Cr2 K1 Na1 Se4 (C2/m), (100)-layered antiferromagnetic order by optB86b-vdW+U → magnetic moment per atom 0.00 Bohr magnetons per atom